Simulation summary

At the DFT-PBEsol level, the Cd(Au) defect in Ca₂Pd₃AuSi₄ (#115) (sublattice concentration 1/4) shows a substitution energy of 0.90 eV.
According to mBEEF, Ir substituting for Rh in CaRhN (P42/mmc) (1 in 8) (remark: doubtful: it includes the strain energy of another functional's geometry) has a substitution energy of 0.16 eV.
According to r2SCAN+SOC, Pb substituting for Bi in PtBiSe (P213) (1 in 8) (remark: doubtful: it includes the strain energy of another functional's geometry) has a substitution energy of -0.32 eV.
According to DFT-r2SCAN, the S(P) defect (site 4 of 6) in In₆AlP₆As (#1) (sublattice concentration 1/12) (remark: doubtful) has a substitution energy of 0.35 eV.
According to MACE-MPA-0+D3(BJ) (machine-learned potential), the Ga(Ge) defect in ZnGeO₃ (#62) (sublattice concentration 1/8) has a substitution energy of 0.25 eV.
At the vdW-DF2 level, Zr substituting for Ta in TaAs (I41md) (1 in 18) (remark: doubtful) shows a substitution energy of -1.18 eV.
According to PET-OMat-S (machine-learned potential), the W(Si) defect (4-fold site) in Pt₂Si₃ (#194) (sublattice concentration 1/18) has a substitution energy of 2.48 eV.
According to MACE-MPA-0 (machine-learned potential), the C(O) defect in MgY₃O (#12) (sublattice concentration 1/7) has a substitution energy of 4.75 eV.